Calculated properties

Calculations on Ba1 S1 Se1 Zn1 [#10] with PBEsol yield a theoretical band gap E<sub>g</sub> of 2.10 eV. With vdW-DF-cx, we obtain for Co2 Rb2 Rh1 S4 [#69] a largest atomic spin magnetic moment of 1.053 μ_B. Calculations on tungsten on the molybdenum site (site 2 of 4) in Mo7 V1 [#123] (1 out of 28) with PBEsol yield an a-axis lattice constant of 4.396 Å, a cell length c of 6.221 Å, an average distance from the impurity site to the 8 nearest atoms of 2.687 Å and a relative change in volume per atom of 0.103 %. Calculations on a neutral Nb-on-V antisite (next to 8 V) in NbV5Mo2 [I4/mmm] (32-atom cell, from the pure elements) with r2SCAN+SOC yield a defect formation enthalpy ΔH<sub>f</sub> of 0.08 eV. With LDA, we obtain for the (010) surface of La6GeTe3S2 [C2/m] (6.4 Å film) (remark: doubtful: it includes the strain energy of another functional's geometry) a surface energy γ of 0.94 J/m^2. Calculations on L12 AgCu<sub>3</sub> with PBEsol yield a D(E) averaged from about 0.4 eV below to about 0.4 eV above E<sub>F</sub> of 0.308 states/eV per atom. Calculations on Ba2 Si1 Te4 [#11] with HSE06 yield a theoretical largest energy gap near the Fermi level of 1.863 eV and a theoretical E<sub>gap</sub> (HOMO-LUMO) of 1.863 eV. Calculations on the neutral arsenic vacancy (site 5 of 8) in Al2 As8 Ga5 In1 [#160] (48-site supercell) with r2SCAN+D3(BJ)-ATM (remark: doubtful) yield a net spin magnetisation per cell of 0.995 μ_B. Calculations on Au4 Pd3 (010) [#71] (9.8 Å thick layer) with r2SCAN yield a D(E) averaged from about 0.2 eV below to about 0.2 eV above E<sub>F</sub> of 0.561 states/eV per atom. Calculations on the neutral scandium vacancy in Cu1 Pd1 Sc2 [#123] (32-atom host supercell, chemical potentials taken from the elemental phases) with PBEsol yield a defect formation enthalpy ΔH<sub>f</sub> of 2.40 eV. With r2SCAN, we obtain for palladium on the ruthenium site in P2 Ru2 Sr1 [#139] (1 out of 10) an a-axis lattice constant of 4.011 Å, a cell length c of 11.54 Å, an average distance from the impurity site to the 4 nearest atoms of 2.414 Å and a relative change in volume per atom of 0.897 %. Calculations on a neutral tantalum-on-hafnium antisite defect (site 1 of 2) in C8 Hf2 Mo3 Ta3 [#1] (32-atom host supercell, chemical potentials taken from the elemental phases) with PBEsol yield a defect formation enthalpy ΔH<sub>f</sub> of 0.64 eV. Calculations on the (11-20) surface of TiBiSe2 [P-6m2] (3.5 Å film) with HSE06 (remark: doubtful: it includes the strain energy of another functional's geometry) yield a surface energy γ of 0.52 J/m^2. With BEEF-vdW, we obtain for Sc6As2SeS3 [C2] a D(E) averaged from about 0.4 eV below to about 0.4 eV above E<sub>F</sub> of 0.490 states/eV per atom and an alloy formation enthalpy from the Immm parent compounds Sc<sub>3</sub>AsSe<sub>2</sub> and Sc<sub>3</sub>AsS<sub>2</sub> of 1.713 meV/atom. With PBEsol, we obtain for tungsten on the silicon site in Co3 Si1 [#194] (1 out of 6) a substitutional energy of 1.34 eV. Calculations on the (100) surface of TaNiGe [Pnma] (9.3 Å film) with HSE06 yield a D(E) averaged from about 0.2 eV below to about 0.2 eV above E<sub>F</sub> of 0.625 states/eV per atom. With AM05, we obtain for Ga substituting for Cd in H2Cd2SO6 [C2/c] (1 in 8) (remark: doubtful: it includes the strain energy of another functional's geometry) a substitutional energy of 0.62 eV. With HSE12s, we obtain for the neutral platinum vacancy (next to 8 Pt and 4 W) in Ag1 Pt6 W1 [#123] (32-site supercell) a D(E) averaged from about 0.4 eV below to about 0.4 eV above E<sub>F</sub> of 0.478 states/eV per atom. Calculations on Hf1 Zn1 Zr4 [#123] with MACE-MPA-0 (machine-learned potential) yield a compression modulus of 94 GPa. Calculations on Al2 Cu1 Ni1 (110) [#123] (4.1 Å thick layer) with r2SCAN yield a mean nearest-neighbour (NN) spacing of 2.458 Å, a distance between the top and bottom atomic planes of the slab of 2.116 Å and a min. internuclear distance of 2.427 Å. Calculations on a neutral Rh-on-S antisite in PdRh2S4 [I41/amd] (28-atom cell, from the pure elements) with r2SCAN yield a defect formation enthalpy ΔH<sub>f</sub> of 3.25 eV. With HSE06, we obtain for palladium on the zinc site in Ba2 O3 Zn1 [#15] (1 out of 4) an a-axis lattice constant of 5.795 Å, a b-axis length of 11.45 Å, a cell length c of 12.73 Å, an average distance from the impurity site to the 4 nearest atoms of 2.077 Å and a relative change in volume per atom of 0.543 %. Calculations on KLi2VO4 [I-42m] with PBEsol+U (remark: doubtful) yield an orientationally averaged effective hole mass (harmonic average) of 2.872 mₑ. Calculations on silver on the zinc site in Ca3 Mg7 Zn2 [#166] (1 out of 8) with PBEsol yield a substitutional energy of -0.26 eV.